DFT results

La3B2N4 (Immm)
functional: Meep, on r²SCAN+rVV10
wire-grid extinction ratio (ER) at λ = 365 nm: 10.9 dB
TM transmittance of the wire-grid polarizer at 365 nm: 77 %

WO2F (C2/c)
functional: Meep, on r²SCAN+U with the gap of HSE06
wire-grid extinction ratio (ER) at λ = 365 nm: 4.2 dB
TM transmittance of the wire-grid polarizer at 365 nm: 74 %

Ag2TiIn (Fm-3m)
functional: Meep, on r²SCAN
wire-grid extinction ratio (ER) at λ = 365 nm: 35.5 dB
TM transmittance of the wire-grid polarizer at 365 nm: 65 %

Ti2VO5 (C2/c)
functional: Meep, on r²SCAN+U with the gap of HSE06
wire-grid extinction ratio (ER) at λ = 365 nm: 0.5 dB
TM transmittance of the wire-grid polarizer at 365 nm: 94 %